Calculated properties

## amorphous Sb24Ge10Se66
r²SCAN+rVV10 results
remark: a learned potential made the glass
constant-volume specific heat (harmonic approximation, 500 K): 0.277 kJ/(kg K)
constant-volume specific heat (harmonic approximation, 600 K): 0.278 kJ/(kg K)

## amorphous Ge18Ga5Te77
r²SCAN+rVV10 results
remark: a learned potential made the glass
constant-volume specific heat (harmonic approximation, 500 K): 0.215 kJ/(kg K)
constant-volume specific heat (harmonic approximation, 600 K): 0.216 kJ/(kg K)